Computed values

* tetragonal CaPdAlSi₂ (#119): GGA-PBEsol (remark: without LO-TO splitting) highest Γ-point phonon frequency 453 cm⁻¹
* Hg3Ga3S3Te2Se (P31m): rVV10 (remark: without LO-TO splitting) highest Γ-point phonon frequency 324 cm⁻¹
* trigonal Mg₂STe (#156), under biaxial strain of +0.75% in the (0001) plane: GGA-PBEsol (remark: without LO-TO splitting) highest Γ-point phonon frequency 341 cm⁻¹
* In3Ga3P4Sb2 (P3m1), +4.5% shear strain between [11-20] and [1-100]: GAM (remark: without LO-TO splitting) highest Γ-point phonon frequency 343 cm⁻¹
* monoclinic CoAsO₄ (#12), external pressure of 6 GPa: HSE06+D3(BJ) (remark: without LO-TO splitting) highest Γ-point phonon frequency 753 cm⁻¹
* monoclinic Pb₂Cd₂S₃Te (#8): GGA-PBEsol (remark: doubtful: this method may have relaxed the cell to another structure than the given one; without LO-TO splitting) highest Γ-point phonon frequency 228 cm⁻¹
* Pb2SnNbO6 (R3m): HSE (remark: without LO-TO splitting) highest Γ-point phonon frequency 652 cm⁻¹
* tetragonal RhCu₂Ga (#123): DFT-LDA (remark: doubtful: differences from other cells or methods may come from unequal k-meshes, smearings or other settings; without LO-TO splitting) highest Γ-point phonon frequency 263 cm⁻¹